Simulation summary

formula	functional	remark	result	measured
crystalline TiC on top of amorphous Al2O3, with 7 interfacial O atoms per nm²	r2SCAN with HSE06 band edges	a learned potential made the glass; doubtful	p-type Schottky barrier height 4.156 eV	-
PdCoO2(01-12) grown on ScF3(110)	r2SCAN+rVV10	this method failed a lab check: work of separation	separation work 0.76 J m-2	-
Cu2GeTe3(101) contact on CaCd2As2(0001)	r2SCAN+rVV10 with HSE06 band edges	this method failed a lab check: a barrier's change between two metals on one substrate	n-type Schottky barrier height 0.44 eV; p-type Schottky barrier height 0.46 eV	-
LaN(100) grown on LaOF(001)	r2SCAN+rVV10	-	separation work 0.66 J m-2; minimum interfacial distance 2.54 angstrom; interface dipole barrier -0.28 eV	-
trigonal Si3N4(10-10) deposited on Li2AgSb(110)	r2SCAN+rVV10 with HSE06 band edges	-	valence band discontinuity ΔE_v (positive if higher in Si3N4) -2.85 eV; conduction band discontinuity ΔE_c (positive if higher in Si3N4) 2.63 eV	-
SiGe(110) grown on ZnAl2S4(110)	r2SCAN+rVV10	-	separation work 0.86 J m-2; minimum interfacial distance 2.15 angstrom; interface dipole barrier -0.60 eV	-
SrTa2O6(001) grown on SrN2O6(110)	r2SCAN+rVV10	-	separation work 0.77 J m-2; minimum interfacial distance 2.25 angstrom; interface dipole barrier -0.85 eV	-
trigonal La2O3(0001) deposited on Bi4Si3O12(110)	r2SCAN+rVV10 with HSE06 band edges	-	valence band discontinuity ΔE_v (positive if higher in La2O3) 0.28 eV	-
Gd3Si5 on InGaP2(001)	r2SCAN with HSE06 band edges	this method failed a lab check: a barrier's change between two contacts on one III–V crystal; this method failed a lab check: a barrier's change between two nitrides or other such compounds on Si or Ge; 4f levels left out	n-type Schottky barrier height 0.68 eV; p-type Schottky barrier height 1.05 eV	-
CaZrO3(010) grown on Ag(100)	r2SCAN+rVV10	this method missed its lab check	film material's bulk k-value (static, out-of-plane) 49.4; bulk ε_∞,zz of the film material (z along the film normal) 4.23	-
Rh(111) on PdSi(111) (MnP structure)	r2SCAN+rVV10	this method failed its lab check	ideal work of separation (W_sep) 4.01 J m-2; metal–substrate work of adhesion W_a (not exceeding 2σ_metal) 4.01 J m-2; Young–Dupré contact angle 60 degrees	-
junction between β-AlGaO3 and β-AlIn0.25Ga0.75O3, (001) orientation, at the in-plane lattice constant of β-AlIn0.25Ga0.75O3	a dielectric-dependent hybrid with spin–orbit coupling	-	conduction band discontinuity ΔE_c (positive if higher in β-AlIn0.25Ga0.75O3) -0.399 eV; calculated band gap E_g of β-AlGaO3 6.111 eV; calculated band gap E_g of β-AlIn0.25Ga0.75O3 5.753 eV	-
In2Se3-oct/PtTe2 bilayer	r2SCAN+rVV10 with HSE06 band edges	unreliable, as it has next to no gap	conduction band discontinuity ΔE_c (positive if higher in In2Se3-oct) -1.099 eV	-
V3Si/ZnO(0001) interface	r²SCAN	-	interfacial energy σ -2.27 J m-2	-
amorphous SiO2/largely crystalline HfO2 with an oxide layer of 50% Eu and 50% Zr	r²SCAN	a learned potential made the glass	shift in threshold voltage -0.274 V; change in thickness on adding the layer 2.677 angstrom; (E − E_crystalline oxide) per cation 0.098 eV	-
Au(111) on ZrO2(100) (polar orthorhombic hafnia structure)	r2SCAN+rVV10 with HSE06 band edges	-	n-type Schottky barrier height 1.77 eV	Au on ZrO2: Schottky barrier for electrons = 3.5 eV (ALD film on (100) Si, internal photoemission)
TaO2(100) grown on AlGa3N4(010) [wurtzite (11-20)]	r2SCAN+rVV10	-	minimum interfacial distance 1.78 angstrom; interface dipole barrier 1.96 eV	-
InP(110) deposited on AlAs(110)	r2SCAN+rVV10 with dielectric-dependent hybrid r2SCAN band edges	-	valence band discontinuity ΔE_v (positive if higher in InP) 0.27 eV	-
β-Ga2O3/β-Al0.5In0.5GaO3 on β-Ga2O3(010)	a dielectric-dependent hybrid with spin–orbit coupling	this method failed a lab check: barrier for holes	valence band discontinuity ΔE_v (positive if higher in β-Ga2O3) -0.241 eV	-
amorphous Tb0.7P0.3O1.1N0.47/GaN heterojunction	dielectric-dependent PBE0	a learned potential made the glass; 4f levels left out	calculated E_g,ins 4.780 eV	-
cubic SrZrO3(110) grown on Pb3O4(100)	r2SCAN+rVV10	-	separation work 1.29 J m-2; minimum interfacial distance 2.11 angstrom; interface dipole barrier -0.31 eV	-
amorphous Zr0.7Si0.3O1.71N0.19/GaN heterojunction	r²SCAN	a learned potential made the glass	insulator density 4.301 g/cm^3; ε_inf (insulator) 3.840	-
La4Ti3O12(01-12) deposited on MgF2(101)	r2SCAN+rVV10 with HSE06 band edges	-	valence band discontinuity ΔE_v (positive if higher in La4Ti3O12) 2.26 eV; conduction band discontinuity ΔE_c (positive if higher in La4Ti3O12) -2.88 eV	-
largely disordered Zr3Cr on top of amorphous HfO2, with 4.5 interfacial O atoms per nm²	r2SCAN with HSE06 band edges	a learned potential made the glass; doubtful	p-type Schottky barrier height 4.396 eV	-